According to PET-MAD-S 1.6 (machine-learned potential), Ga5PAs4 (space group I-4m2) has a heat of formation of -0.45 eV atom⁻¹.
According to EAM (force field), TiTaNi2Al4 (space group Pmm2) (remark: doubtful: it relaxed to a cell whose proportions differ from the given one's by over 8%) has a volume per atom of 15.6 Å3/atom.
According to PBE, NbMoN2 (space group P-3m1) has a volume per atom of 10.4 Å3/atom.
According to PBE, Sr2HfFeO6 (space group Fm-3m) (spin polarization neglected) has an energy relative to the ferromagnetically initialized state of 573.0 meV per Fe atom.
According to PBE, Ge3Si (space group P3m1) (-1.5% [0001] uniaxial strain) has an energy relative to the unstrained structure of 2.570 meV per atom and a uniaxial stress σ (positive in tension) of -2.397 GPa.
According to PBE+U, NaLi2VF8 (space group Cmcm) has a magnetization M of 0.00 μB/atom.
At the HSE06@PBE level, SnGeO2 (space group Cmc21) (at 1 GPa) shows a computed direct gap E_g,dir of 2.834 eV.
At the PBE+D3(BJ) level, hafnium titanate (space group P-3m1) shows a volume per atom of 12.9 Å3/atom.
According to LDA, rock-salt HfN (space group Fm-3m) (+1.5% biaxial strain in the (001) plane, other dimensions held) has an average nearest-neighbor distance ⟨d_NN⟩ of 2.232 angstrom, a shortest N nearest-neighbour distance of 2.232 angstrom and a maximum first-shell bond length around nitrogen of 2.265 angstrom.
According to PBEsol, Cu2ScAlO4 (space group P-6m2) (-1.5% biaxial strain in the (11-20) plane) has an out-of-plane strain normal to (11-20) of 1.305 %.
At the PBE level, Cr2PI (space group Pmn21) (+2% [001] uniaxial strain) shows a magnetization M of 0.00 μB/atom.
At the rev-vdW-DF2 level, SnHfO3 (space group R-3) (-4.5% biaxial strain in the (0001) plane) shows a volume per atom of 16.5 Å3/atom.
According to vdW-DF-cx, Al2NP (space group R3m) (+2.4% biaxial strain in the (0001) plane) has an energy relative to the unstrained structure of 11.65 meV per atom and a mean in-plane stress (negative in compression) of 4.970 GPa.
At the PET-OMAD-S (machine-learned potential) level, CuHg3S4 (space group Pmm2) ((010) in-plane biaxial strain of -1%) shows a volume per atom of 22.5 Å3/atom.
At the PET-OMAD-S (machine-learned potential) level, Ta3Al (space group Pm-3n) shows a bulk modulus K of 168 GPa.
According to PET-OMAD-S (machine-learned potential), InGaAs2 (space group P3m1) has a VRH shear modulus G of 29.33 GPa, a Young's modulus (Voigt–Reuss–Hill average) of 75.37 GPa, an elastic stiffness coefficient c11 of 98.34 GPa, an elastic stiffness coefficient c12 of 43.13 GPa, an elastic stiffness coefficient c13 of 30.48 GPa and an elastic stiffness coefficient c33 of 120.6 GPa.
In experiments on HfC (Fm-3m), the formation enthalpy is -230.1 kJ/mol (298 K). At the r2SCAN level, zincblende hafnium(IV) carbide (space group F-43m) (remark: doubtful: it includes the strain energy of another functional's geometry) shows a heat of formation of -0.49 eV atom⁻¹.
According to PBEsol, TiNbO4 (space group I-4m2) (+4.5% strain along [001], no Poisson relaxation) has an average nearest-neighbor distance ⟨d_NN⟩ of 2.004 angstrom, a shortest Nb nearest-neighbour distance of 2.001 angstrom and a maximum first-shell bond length around niobium of 2.030 angstrom.
In experiments on unstrained GaAs (F-43m), the density is 5.32 g/cm³ (semi-insulating). In experiments on unstrained GaAs (zincblende, F-43m), a = 5.653 Å (table headed low temperature). According to PBE, gallium monoarsenide (-1.5% [111] uniaxial strain) has a lattice constant a of 5.730 angstrom, a mass per unit volume of 5.109 g/cm³, an average nearest-neighbor distance ⟨d_NN⟩ of 2.467 angstrom, a shortest As nearest-neighbour distance of 2.467 angstrom, a maximum first-shell bond length around arsenic of 2.486 angstrom and a mean lateral strain ε_lat of 0.288 %.
At the LDA level, LaScAl2O6 (space group R32) shows a mass per unit volume of 5.571 g/cm³, an average nearest-neighbor distance ⟨d_NN⟩ of 1.943 angstrom, a lattice constant a of 5.207 angstrom, a lattice parameter c of 12.71 angstrom and a mean distance between the scandium site and the 3 closest atoms of 2.084 angstrom.
At the PBEsol level, Fe3GaO (space group Pm-3m) (remark: doubtful) shows a density of electronic states g(E) within roughly 0.2 eV on either side of the Fermi level of 0.794 states/eV per atom.
At the PBE level, elemental antimony (space group R-3) shows a density of electronic states g(E) within roughly 0.2 eV on either side of the Fermi level of 0.379 states/eV per atom.
According to PBEsol, rubidium aluminate (space group Fd-3m) (lattice parameters set to KAlO2 values) has a computed direct gap E_g,dir of 3.428 eV.
According to PBE, L10 TiGa (space group P4/mmm) ((001) in-plane biaxial strain of -1.2%) has a density of electronic states g(E) within roughly 0.2 eV on either side of the Fermi level of 0.732 states/eV per atom, a mean magnitude of the group velocity on the Fermi surface of 4.101 10⁵ m/s, an energy relative to the unstrained structure of 3.188 meV per atom and a mean in-plane stress (negative in compression) of -2.201 GPa.